gas-phase dissociative electron attachment e⁻ + Mo(NtBu)2(NH2) → Mo(NtBu)(NH2) + NtBu⁻ by PBE0-D3(BJ)//ωB97X-D3(BJ) (remark: not checked against measurements) → thermochemical threshold energy at 0 K 4.38 eV
ionizing electron–molecule collision e + Ga(PH3) → PH3 + Ga⁺ + 2e in the gas phase by B2GP-PLYP-D3(BJ)//ωB97X-D3(BJ) (remark: not checked against measurements) → thermochemical threshold energy at 0 K 6.20 eV
gas-phase dissociative electron attachment e⁻ + AlCl2(Me-amd) → AlCl2⁻ + Me-amd, Me-amd: N,N'-dimethylacetamidinato by ωB97M-V//ωB97X-D3(BJ) (remark: not checked against measurements) → thermochemical threshold energy at 0 K 2.95 eV
Ru(O2CH)2⁺ + O2CH⁻ channel in the electron-impact ion-pair dissociation of gas-phase Ru(O2CH)3 by ωB97M-V//ωB97X-D3(BJ) (remark: not checked against measurements) → thermochemical threshold energy at 0 K 8.52 eV
gas-phase DEA reaction NbFCl2 + e⁻ → NbCl2 + F⁻ by PBE0-D3(BJ)//ωB97X-D3(BJ) (remark: not checked against measurements) → thermochemical threshold energy at 0 K 2.51 eV
the gas-phase dissociative ionization e⁻ + Mg(iPr-amd)2 → Mg(iPr-amd)⁺ + iPr-amd + 2 e⁻, iPr-amd: N,N'-diisopropylacetamidinato by PBE0-D3(BJ)//ωB97X-D3(BJ) (remark: not checked against measurements) → thermochemical threshold energy at 0 K 10.15 eV
gas-phase dissociative ionization e⁻ + InMe3(NHMe2) → InMe2(NHMe2)⁺ + CH3 + 2 e⁻ by B2GP-PLYP-D3(BJ)//ωB97X-D3(BJ) (remark: not checked against measurements) → thermochemical threshold energy at 0 K 7.67 eV
gas-phase dissociative electron attachment e⁻ + ReO2Me → Re(O)Me⁻ + O by r2SCAN-D4//ωB97X-D3(BJ) (remark: not checked against measurements; a ground state's spin is unsure) → thermochemical threshold energy at 0 K 6.14 eV